Computed values

Mn (space group I-43m), V substituting for Mn (site 1 of 4), 1 in 29 by PBEsol+DMFT → max. long-lived d moment (PM state) 1.188 μB, maximum equal-time d-shell moment 2.370 μB
Ag2Co3Cu3 (space group P3m1) by PBEsol+DMFT → max. long-lived d moment (PM state) 1.252 μB, maximum equal-time d-shell moment 1.755 μB
B2PrRh3 (space group P6/mmm) by PBEsol+DMFT → max. long-lived d moment (PM state) 0.053 μB, maximum equal-time d-shell moment 1.244 μB, quasiparticle mass enhancement 1.053
AlCo4Ta (space group F-43m) by PBEsol+DMFT → max. long-lived d moment (PM state) 0.243 μB, maximum equal-time d-shell moment 1.452 μB, quasiparticle mass enhancement 1.440